First-principles data

r2SCAN-D4//ωB97X-D3(BJ) run on dissociative (e,2e) ionization of gas-phase Y(SH) to Y⁺ and neutral SH (remark: not checked against measurements; a ground state's spin is unsure) finished: thermochemical threshold energy at 0 K = 9.78 eV
DD-PBE0 on HSE06 geometries run on β-silicon nitride, C interstitial defect (C_i), charge 0, spin 1, about Cs symmetry, nucleus: N with 3 Si at 1.72 to 1.74 Å, 4.03 Å from the atom with the most spin, mean of 2 alike finished: isotropic ¹⁴N hyperfine coupling a = 1.20 MHz, axial ¹⁴N hyperfine coupling b (A∥ = a + 2b) = 0.44 MHz, quadrupole coupling eQVzz/h of ¹⁴N = -2.31 MHz, net spin on the atom (in its Voronoi cell) = 0.014 electrons
HSE run on a regular C-C bond near the interface of SiO2 on the polar faces of 4H-SiC (model 4), 1.1 Å into the 4H-SiC from interface 1, the Si face, (0001), of 4H-SiC against SiO2, at a site bonded to 1 C + 3 Si (remark: one site in one model; the defect moves or rebonds away from this site; this method missed its lab check; includes rebonding) finished: mass-weighted displacement ΔQ between the charge states (+2/0) = 3.7 amu^½ Å
PBE0-D3(BJ) on r2SCAN+rVV10 geometries run on amorphous InGaZnO4, reaction Ga-O + H2 → Ga-H + H-O of one molecule with one Ga-O bond, at one 1.89 Å bond picked for a low transition state, with the attacked Ga bonded to 5 O, and the leaving O to 2 Ga and 1 Zn at angles of 96° and 149° to the bond (remark: a learned potential made the glass; reducing the cations instead may be far more favourable; the attacked bond doesn't fully break) finished: computed gap of the cell at Γ (at the transition state) = 3.46 eV, computed gap of the cell at Γ (in the product) = 3.36 eV